W at the Hf site near the interface of a-HfO₂ on ML WSe₂, 5.9 Å from interface 1 in a-HfO₂, coordinated by 7 O / HSE06+D3(BJ) (remark: one site in one model; one charge is only metastable; the glass itself may hold the carrier; not converged with the cell's size; this method missed its lab check; includes rebonding) / ε_vert(-1 → 0) − E_VBM(monolayer WSe₂) 1.10 eV / structural relaxation energy after vertical charging, q = -1 to q = 0 0.99 eV / configuration-coordinate difference ΔQ between the 0 and -1 charge states 10.5 amu^½ Å
bare (111)-oriented platinum surface, ordered monolayer of the phosphonic acid C6H6F9O3P (R-PO(OH)2 → RPO3H* + ½ H2, R = 1H,1H,2H,2H-perfluorohexyl), coverage 2.5 molecules nm⁻², 1 per surface cell / r2SCAN+rVV10 on rev-vdW-DF2 geometries (remark: this kind of calculation missed its lab check; such changes were mostly too negative) / ΔWF upon coating -0.18 eV
amorphous In-Ga-O with In:Ga = 3:1, O atom (neighbours Ga at 1.95 Å (which has 6 O), In at 2.00 Å (4 O), In at 2.08 Å (5 O)), quenched sample no. 5, free of defects, convolved with a 1 eV broadening function, energies calibrated on the observed peak of ZnO / r2SCAN with a full core hole (remark: not checked against measurements; a learned potential made the glass) / X-ray absorption cross-section σ at O K-edge peak 1 of 5 0.64 Mb / σ_abs at O K-edge peak 2 of 5 0.81 Mb / σ_abs at the 3rd of 5 O K-edge peaks 0.62 Mb / O K-edge absorption cross section at the 4th of 5 peaks 0.66 Mb / O K-edge absorption cross section at the 5th of 5 peaks 0.45 Mb
amorphous In-Ga-Zn oxide (In:Ga:Zn = 5:1:6), In atom (bonded to 5 O; 3.55 Å from the defect) at interstitial H (charge -1; as H on metal; nearest metals Zn at 1.6 Å, Zn at 1.7 Å, In at 3.1 Å, In at 3.4 Å and Zn at 3.4 Å) / LAK on r2SCAN geometries (remark: such values missed their lab check, which had only other elements; a learned potential made the glass; usually not the lowest form at this charge; includes a lasting rearrangement of the glass) / ¹¹⁵In NQCC (C_Q) -208 MHz
tantalum hemicarbide (Ta₂C) [P-3m1], Sn_Ta / r2SCAN meta-GGA / partial charge on tin from Bader analysis 0.14 e / magnetic moment on the Sn atom 0 μ_B / V_rel 2.7 Å3 / d_min(Sn-C) 2.46 angstrom / d_min(Sn-Ta) 2.85 angstrom
β-gallium oxide, v_Ga–Hᵢ, Ga site with O coordination number 4 and average bond distance 1.84 Å, supercell moment 2 μB for charge 0, 1 μB for charge -1, metastable atomic arrangement for charge 0 / r2SCAN meta-GGA (remark: one charge is never the lowest (negative U); the spin is unsure; from an extrapolated curve; such barriers missed their lab check, and real ones can be far lower) / electron capture barrier Eb (classical, CCD, initial charge state q = 0) 0.65 eV / Marcus barrier height for electron trapping at the defect with charge 0 0.94 eV
amorphous In-Zn-O with In:Zn = 1:1, In atom (with a share of the trapped electrons; neighbours O at 2.08, 2.11, 2.45 and 2.55 Å; nearest metal Zn at 2.55 Å; 1.84 Å from the defect) at an O vacancy (charge 0; the missing O was bonded to 1 In and 2 Zn; nearest metals Zn at 1.7 Å, In at 1.8 Å, Zn at 2.3 Å, Zn at 3.4 Å and Zn at 3.5 Å) / r2SCAN meta-GGA (remark: such values missed their lab check, which had only other elements; a learned potential made the glass; the structure isn't a minimum in HSE06; the sign means little, as η is near 1) / ¹¹⁵In NQCC (C_Q) -412 MHz / asymmetry parameter η of the electric field gradient tensor 0.90
amorphous hydrogenated silicon carbide (a-SiC:H) containing 42 at.% hydrogen (Si₄₀C₄₄H₆₀ model), reaction Si-Si + HBr → Si-Br + H-Si of one molecule with one Si-Si bond, one typical site, d(Si–Si) = 2.39 Å, attacked Si coordination 1 H + 2 C + 1 Si, leaving Si coordination 2 C + 2 Si, angles to the bond at the leaving atom 95°, 115°, 130° / r2SCAN+rVV10 (remark: this method missed its lab check on reaction energies; the glass is a bond-switching model) / change in Gibbs free energy on reaction at 1 bar per gaseous species and 25 °C 1.73 eV / change in Gibbs free energy on reaction at 1 bar per gaseous species and 400 °C 2.35 eV / change in Gibbs free energy on reaction at 1 bar per gaseous species and 900 °C 3.14 eV
α-niobium dioxide, Agᵢ / r2SCAN meta-GGA / QTAIM charge of the Ag atom with the defect in the +1 charge state 0.60 e
hydroxylated m-HfO₂(-111) slab with 2.3 singly coordinated and 2.3 bridge-bonded OH groups per nm² of surface, surface Hf atom (bonded to 6 O, and to Cl of the adsorbate; 1.8 Å below the adsorbate-free surface's top heavy atom) beside the adsorbed product of the step O-H* + VOCl3 → O-VOCl2* + HCl, surface concentration Γ = 0.76 nm⁻² / HSE06 ΔSCF on r2SCAN+rVV10 geometries (remark: its lab check passed, but had no case like this; the product may have lower forms; less sure for a transition metal in a compound) / Hf 4f7/2 BE shift from the substrate signal 0.10 eV
defect complex V_O + 2 H near the heterointerface of a monoclinic HfO₂(001) film on amorphous SiO₂, at a depth of 0.7 Å in monoclinic HfO₂ from interface 1 / r2SCAN meta-GGA (remark: one site in one model; this method missed its lab check) / O-H bond length, charge state +2 0.963 angstrom / harmonic O-H stretching-mode wavenumber (q = +2) 3796 cm^-1 / O-H stretch wavenumber with anharmonic correction, charge +2 3623 cm^-1 / harmonic ω(O-D) at charge state +2 2763 cm^-1 / anharmonic O-D stretching frequency, charge state +2 2671 cm^-1
wurtzite aluminum nitride [P6₃mc], S_N–Ti_Al, charge +1, spin 1/2, about Cs symmetry, nucleus: Al with 4 N at 1.86 to 1.94 Å, 2.76 Å from the atom with the most spin, mean of 2 alike / PBEsol on HSE06 geometries / spin-up minus spin-down electron count in the atom's Voronoi cell 0.014 electrons